Computed values

formula; symmetry; system; measured; method; remark; E_surf [J m-2]
thortveitite-type magnesium diarsenate; -; (110) surface, 15.5 Å thick film; -; MACE-MPA-0+D3(BJ) (machine-learned potential); doubtful: the cells may differ in a second way, such as a distortion that only some of them made, so their differences needn't come from the stated change; 0.71
RhNiAs; P4/nmm; (100) surface, 5.3 Å film; -; r²SCAN; doubtful: it includes the strain energy of another functional's geometry; 1.64
NiPdGe2; Pmn2_1; (100) surface, 5.3 Å thick film; -; GGA-PBEsol; -; 1.48
ordered Sc0.5Al0.5N; P4/mmm; (110) surface, 6.5 Å thick film; -; PET-MAD-S 1.6 (machine-learned potential); -; 1.28
Al2CuRu; P4/mmm; (110) surface, 6.4 Å thick film; -; PET-OMat-S (machine-learned potential); -; 1.66
cadmium germanium nitride (CdGeN2); P3m1; (11-20) surface, 8.2 Å thick film; -; PET-OMat-S (machine-learned potential); -; 0.52
rutile titanium(IV) oxide; P4_2/mnm; (110) surface, 13.1 Å thick film; TiO2 (rutile, P42/mnm): mean surface energy = 2.2 J/m² (calorimetry); PET-OMAD-S+D3(BJ) (machine-learned potential); -; 0.96
CrB-type CaSi; Cmcm; (001) surface, 5.8 Å film; -; GGA-PBE; doubtful: it includes the strain energy of another functional's geometry; 0.89
Sc2GaN3; P-3m1; (10-10) surface, 10.9 Å film; -; GGA-PBEsol; doubtful: it includes the strain energy of another functional's geometry; 2.94
ordered PdGe0.5Si0.5; Pmn2_1; (100) surface, 3.5 Å thick film; -; LDA; doubtful: it includes the strain energy of another functional's geometry; 1.33
CoRh; P-6m2; (11-20) surface, 6.5 Å thick film; -; LDA; doubtful: it includes the strain energy of another functional's geometry; 3.19
palladium ditelluride (PdTe2); Pa-3; (001) surface, 10.0 Å thick film; -; LDA; doubtful: it includes the strain energy of another functional's geometry; 0.59
rock-salt hafnium(III) nitride; Fm-3m; (001) surface, 11.3 Å thick film; -; GGA-PBE; -; 1.48
WC-type tungsten mononitride; -; (11-20) surface, 10.0 Å thick film; -; LDA; doubtful: it includes the strain energy of another functional's geometry; 2.33
iron hemiboride (Fe2B); I4/mcm; (101) surface, 6.4 Å thick film; -; GGA-PBEsol; -; 3.18
Au2Cu; C2/c; (001) surface, 4.6 Å thick film; -; EAM (force field); doubtful; 1.30
Pd2LaGe2; I4/mmm; (100) surface, 6.6 Å thick film; -; PBEsol+SOC; doubtful: it includes the strain energy of another functional's geometry; 1.37
cubic zinc monoselenide; -; (110) surface, 12.2 Å thick film; surface energy = 0.6 J/m² ((110) face, fracture energy, fracture experiments); LDA+U; doubtful: it includes the strain energy of another functional's geometry; 0.53
ordered Co2Si0.5Ge0.5; P2_1/m; (010) surface, 7.4 Å thick film; -; GGA-PBEsol; -; 2.41
CV2; P-3m1; (11-20) surface, 4.3 Å thick film; -; PET-OMat-S (machine-learned potential); -; 3.26
Ni2CaAs2; I4/mmm; (100) surface, 4.1 Å thick film; -; MACE-MPA-0 (machine-learned potential); -; 0.79
β-trigermanium tetranitride; -; (0001) surface, 7.7 Å thick film; -; LDA; doubtful: it includes the strain energy of another functional's geometry; 2.39
HfO2; Pca21; (100) surface, 10.5 Å film; -; r²SCAN; doubtful: it includes the strain energy of another functional's geometry; 1.56
GST-124 (GeSb2Te4); R-3m; (10-11) surface, 3.7 Å thick film; -; PW91; doubtful: it includes the strain energy of another functional's geometry; 0.32
WGeSi; I4mm; (110) surface, 13.9 Å thick film; -; GGA-PBE; -; 1.95
AuPtBa2As2; P-6m2; (11-20) surface, 4.4 Å thick film; -; PET-MAD-S 1.6 (machine-learned potential); -; 0.66
anhydrite (anhydrous calcium sulfate); Cmcm; (001) surface, 10.5 Å thick film; -; PET-OMAD-S (machine-learned potential); -; 0.35
ferroelectric lithium metatantalate; R3c; (11-20) surface, 10.3 Å thick film; -; PET-OMAD-S (machine-learned potential); -; 1.33
W3MoSi8; Immm; (010) surface, 7.9 Å film; -; vdW-DF-cx; doubtful: it includes the strain energy of another functional's geometry; 2.84
PbSiC2; R3m; (11-20) surface, 8.5 Å thick film; -; r²SCAN+D3(BJ); doubtful: it includes the strain energy of another functional's geometry; 1.42
Si2CGe; R3m; (11-20) surface, 6.9 Å thick film; -; revPBE; doubtful: it includes the strain energy of another functional's geometry; 0.43
Zr2CSn MAX phase; -; (11-20) surface, 8.4 Å thick film; -; r²SCAN; doubtful: it includes the strain energy of another functional's geometry; 1.96